Formula; Symmetry; Case; Theory; Remark; Result
Hf2FeN; P63/mmc; on the lattice of Hf2GaN; PBEsol+DMFT; -; theoretical band-gap energy 0.0 eV
GaAl2Mn; P63/mmc, No. 194; udud magnetic order; DFT-LDA; doubtful; mean atomic volume 14 Å^3/atom
BiSnS; C2/m, No. 12; 6 GPa; HSE; -; density of states within about 0.2 eV of the Fermi energy 0.164 states/eV per atom
Ni3Pt2Co3Fe8; Amm2, No. 38; -; SevenNet-0 (machine-learned potential); -; formation energy per atom -0.1 eV per atom
Sn2Al3IrScY2; Amm2, No. 38; -; GGA-PBEsol; -; "density of states within about 0.2 eV of the Fermi energy 0.269 states/eV per atom; VRH shear modulus G 62.95 GPa; E_VRH 153.8 GPa; Poisson's ratio (Voigt–Reuss–Hill average) 0.222; longitudinal wave speed c_L in a polycrystal 5.172 km/s; polycrystalline transverse sound velocity 3.091 km/s"
Y2Pd3ZnSi4; P-4m2; -2% biaxial strain in the (001) plane; HSE; -; "density of states within about 0.2 eV of the Fermi energy 0.247 states/eV per atom; average in-plane stress (tensile positive) -1.065 GPa"
Re2Mo2S7Te; Pm, No. 6; -; HSE06+D3(BJ); -; formation energy per atom -0.7 eV per atom
Ca2Ge; Fm-3m, No. 225; -; GW (G₀W₀@PBE); -; theoretical E_g^dir 1.216 eV
In3ScS6; R-3, No. 148; -; r²SCAN; -; electron effective mass m* 0.19 mₑ
CdNa2SiSe4; I-42m, No. 121; -; r²SCAN; -; formation energy per atom -0.9 eV per atom
MnRbFrF5; Pmmm, No. 47; -; HSE; -; theoretical band-gap energy 4.2 eV
TaNi2LuO6; R3, No. 146; -; HSE; -; incompressibility 177 GPa
InCuAg2S4; Aem2, No. 39; -; PET-OMat-S (machine-learned potential); -; "VRH shear modulus G 10.28 GPa; E_VRH 29.20 GPa; highest Γ-point phonon frequency of the simulation cell 291.6 cm-1; energy relative to the I-4 ordering 6.056 meV per atom; Poisson's ratio (Voigt–Reuss–Hill average) 0.420; longitudinal wave speed c_L in a polycrystal 3.936 km/s"
Pt5Ni; P4/mmm, No. 123; -; DFT-LDA; -; theoretical band-gap energy 0.0 eV
CuSc2GeO5; P3m1, No. 156; -; DFT-LDA; doubtful: it includes the strain energy of another functional's geometry; formation energy per atom -2.5 eV per atom
PtNi2Ti; P4/mmm, No. 123; under biaxial strain of -1.5% in the (001) plane; r²SCAN; -; ε_zz (z normal to the (001) plane) 1.483 %